At the rev-vdW-DF2 level, the reaction Ru(chd)(CO)3* + O* → Ru(CO)3* + cyclo[CH(O)CH2CH2CHCHCH]* on Ru(10-15) precovered with 5.9 O per nm² (1.69 nm² cell, chd: 1,3-cyclohexadiene) (remark: this method missed its lab check on clean surfaces' barriers; the barrier may be far too high, as the path may not begin at the reactant's lowest pose; the layer rearranges into a higher form than its reference, and a lower one may exist; the search may have missed a lower arrangement of the layer; the clean surface was searched harder than the layer; only an estimate, as no saddle converged; it binds differently on the clean surface; the clean surface's cell may differ in width; the clean surface's value is doubtful) shows a transition-state energy relative to that on the clean surface, both referenced to the gas phase of 1.66 eV.
According to rev-vdW-DF2, the cleavage of adsorbed N$_2$H$_4$ into 2 surface-bound NH$_2$ fragments on the (211) surface of rhodium already carrying 1.7 acetylacetonate groups per square nanometer (1.78 nm² cell, acac: acetylacetonate) (remark: this method missed its lab check on clean surfaces' barriers; the clean surface's cell may differ in width) has a transition-state energy relative to that on the clean surface, both referenced to the gas phase of 0.07 eV.
At the RPBE//rev-vdW-DF2 level, CO$_2$ dissociation to CO + O on Mo(321) with 9.0 preadsorbed CO per nm² (in-plane cell area 1.11 nm²) (remark: the layer has a lower arrangement that the search missed; the barrier may be far too high, as the path may not begin at the reactant's lowest pose; the layer rearranges into a higher form than its reference, and a lower one may exist; the search may have missed a lower arrangement of the layer) shows a transition-state energy relative to that on the clean surface, both referenced to the gas phase of 1.07 eV.
According to r2SCAN+rVV10//rev-vdW-DF2, the dissociation of adsorbed HCOOH to adsorbed COOH and H on Ir(111) with 1.9 preadsorbed acetylacetonate ligands per nm² (1.61 nm² cell, acac: acetylacetonate) (remark: the same calculation in rev-vdW-DF2 missed its lab check on clean surfaces' barriers; the clean surface's cell may differ in width) has a transition-state energy relative to that on the clean surface, both referenced to the gas phase of -0.22 eV.